{"compound": "the gas-phase reaction MoO2Br2 → MoO2Br + Br", "method": "ωB97M(2)//PBE0-D3(BJ)", "BDE at 298 K [kJ mol⁻¹]": 354.9}
{"compound": "gas-phase reaction MnI2 → MnI + I", "method": "PBE0-D3(BJ)", "BDE at 298 K [kJ mol⁻¹]": 310.4, "entropy of reaction at 298 K and 1 bar [J/(mol K)]": 127}